DFT results

compound; symmetry; case; theory; remark; highest Γ-point phonon frequency [cm^-1]
Ru2Cu2Zn3Cd; Fmmm; +2% biaxial strain in the (001) plane, other dimensions held; r2SCAN; without LO-TO splitting; 266